elementary step CH₃NHC* + * → CH₃NC* + H* on Ru(0001)
functional: optB88-vdW//rev-vdW-DF2
remark: not checked against measurements
surface reaction energy ΔE, each adsorbate in its own cell: 0.16 eV

step acac → CH₃C(O)CHC(CH₂)O + H with all species adsorbed on molybdenum (111), acac: acetylacetonate
functional: rev-vdW-DF2
remark: not checked against measurements
surface reaction energy ΔE, each adsorbate in its own cell: -0.37 eV